First-principles data

PBEsol gives LaRu3B2 (P6/mmm) (r2SCAN structure) a ⟨vF⟩ of 4.33 ×10⁵ m/s.